Calculated properties

crystal & symmetry & case & theory & result & experiment \\
\hline
RbSeO2F & Cm, no. 8 & - & r²SCAN & density 3.89 g/cm³; energy above competing phases 6 meV/atom; cohesive energy 3.62 eV/atom & - \\
NaSb3O4I2 & P1 & - & r²SCAN & density 5.12 g/cm³; cohesive energy 3.48 eV/atom & - \\
Lu2O6S & I-42m, no. 121 & - & r²SCAN+rVV10 & density 7.40 g/cm³; energy above competing phases 59 meV/atom; cohesive energy 6.16 eV/atom & - \\
MoCaB4 & P6/mmm, no. 191 & - & PBEsol & density 5.04 g/cm³; states at Fermi level 0.20 per eV per atom & - \\
Fe12Sc2P7 & Pm, no. 6 & - & r²SCAN & density 6.41 g/cm³; energy above competing phases 0 meV/atom; cohesive energy 4.74 eV/atom; states at Fermi level 0.45 per eV per atom & - \\
antifluorite K2O & - & - & r²SCAN & density 2.43 g/cm³; energy above competing phases -165 meV/atom; cohesive energy 2.68 eV/atom & density 2.32 g/cm³ (CaF2 type), cohesive energy 188.8 kcal/mol (experimental atomization energy per formula unit) \\
Al2ScCON & R-3m, no. 166 & - & r²SCAN & density 3.51 g/cm³; energy above competing phases 24 meV/atom; cohesive energy 6.22 eV/atom & - \\
BiPbCsSe3 & P3m1, no. 156 & ISPIN = 1 & r²SCAN+rVV10 & density 6.75 g/cm³; cohesive energy 3.26 eV/atom & - \\
LiPdAlSi & F-43m & - & PBE & density 5.01 g/cm³; energy above competing phases 117 meV/atom; cohesive energy 3.76 eV/atom; states at Fermi level 0.24 per eV per atom & - \\
TlKCs2F6 & Fm-3m, no. 225 & - & r²SCAN & density 4.99 g/cm³; energy above competing phases -33 meV/atom; cohesive energy 3.64 eV/atom & - \\
Ag3PdNa2 & R-3m, no. 166 & - & PBE & density 6.37 g/cm³; energy above competing phases -24 meV/atom; cohesive energy 2.39 eV/atom; states at Fermi level 0.27 per eV per atom & - \\
NbB2 & R-3m, no. 166 & - & r²SCAN & density 6.42 g/cm³; energy above competing phases 71 meV/atom; cohesive energy 6.95 eV/atom; states at Fermi level 0.11 per eV per atom & NbB2 (hexagonal, P6/mmm): density 6.97 g/cm³, cohesive energy 7.05 eV per atom (atomization energy from thermochemical data at 298 K) \\
AlKAs2 & P42/mnm, no. 136 & - & r²SCAN+rVV10 & density 3.40 g/cm³; energy above competing phases 23 meV/atom; cohesive energy 3.29 eV/atom & - \\
BiB3O6 & P2/c, no. 13 & - & r²SCAN & density 4.91 g/cm³; energy above competing phases 105 meV/atom; cohesive energy 5.99 eV/atom & BiB3O6 (α, C2): density 5.033 g/cm³ (single crystal) \\
ReLuC2 & P63/mmc, no. 194 & - & r²SCAN & density 13.93 g/cm³; energy above competing phases 96 meV/atom; cohesive energy 7.09 eV/atom; states at Fermi level 0.07 per eV per atom & - \\
Cu11K4Se13 & I-42m, no. 121 & - & r²SCAN+rVV10 & density 4.99 g/cm³; cohesive energy 3.43 eV/atom; states at Fermi level 0.412 per eV per atom & - \\